Calculated properties

Crystal & Space group & System & Theory & Remark & Result \\
\hline
in-plane W_Se + V_Se pair in a suspended 2H-WSe$_{2}$ monolayer & - & - & rev-vdW-DF2 & such values missed their lab check & (+2/+1) level relative to the valence band maximum -0.64 eV; (+2/+1) level's depth below the conduction band minimum 2.24 eV; (+2/+1) transition level referenced to vacuum -5.95 eV; (+1/0) level relative to the valence band maximum 0.12 eV; (+1/0) level's depth below the conduction band minimum 1.47 eV; (+1/0) transition level referenced to vacuum -5.19 eV \\
F substitutional at the Se site of freestanding single-layer 1T-SnSe$_{2}$ & - & - & dielectric-dependent range-separated hybrid r2SCAN & depends on the cell's size; such values missed their lab check & (0/-1) level relative to the valence band maximum 2.16 eV; (0/-1) level's depth below the conduction band minimum 0.20 eV; (0/-1) transition level referenced to vacuum -4.88 eV \\
ZnInGaO4 & R3m & Bi on Zn's site & DD-RSH-CAM & spin-orbit coupling matters here, and is left out; the host's gap may be too wide & (+3/+2) level relative to the valence band maximum 1.98 eV; (+3/+2) level's depth below the conduction band minimum 2.48 eV; (+2/+1) level relative to the valence band maximum 2.26 eV; (+2/+1) level's depth below the conduction band minimum 2.21 eV \\
m-hafnia & - & tellurium atom occupying an oxygen lattice site, most stable configuration of each charge state & DD-r2SCAN & not checked against measurements & (+2/0) level relative to the valence band maximum 3.28 eV; pressure coefficient of the (+2/0) charge transition level with respect to the valence band edge -4 meV/GPa; pressure coefficient of the energy separation from the (+2/0) level up to the CBM 12 meV/GPa \\
hexagonal gallium nitride & - & ruthenium atom occupying a gallium lattice site, most stable configuration of each charge state & DD-r2SCAN & not checked against measurements & (+1/0) level relative to the valence band maximum 2.61 eV; pressure coefficient of the (+1/0) charge transition level with respect to the valence band edge 5 meV/GPa; pressure coefficient of the energy separation from the (+1/0) level up to the CBM 33 meV/GPa \\
single interstitial Mo atom in a-SiOCN:H with 11% H & - & averaged over cells with only the lowest-energy site of each counted & DD-PBE0 on r2SCAN geometries & not checked against measurements; the glass is a bond-switching model; this method may prefer other sites & (+3/+2) level relative to the valence band maximum 1.20 eV; (+2/+1) level relative to the valence band maximum 2.62 eV \\
HZO & No. 65 & germanium atom occupying a hafnium lattice site & DD-RSH-CAM & the carriers may be the host's own; a charge may not be stable & (+2/+1) level relative to the valence band maximum 1.19 eV; (+2/+1) level's depth below the conduction band minimum 5.26 eV \\
monoclinic gallium(III) oxide & - & oxygen vacancy, on O bonded to 3 Ga at 1.87 Å on average, magnetization 1 μB per cell at charge +1 and 0 μB per cell at charge 0, not the lowest-energy form at charge +1 & DFT (r2SCAN) & one charge is never the lowest (negative U); this method missed its lab check & (+1/0) level relative to the valence band maximum 1.15 eV; (+1/0) level's depth below the conduction band minimum 1.87 eV \\